DFT results

HSE06 gives an O vacancy with 2 N in place of 2 O beside it near the interface of monoclinic HfO2(001) on amorphous SiO2 (d = 0.7 Å from interface 1 into m-HfO₂) (remark: one site in one model; a metastable level; involves a charge at which two N have bonded as N2 or its anion; the defect moves or rebonds away from this site; this method missed its lab check) an E_t − E_V (+5/+4, m-HfO₂) of 2.03 eV.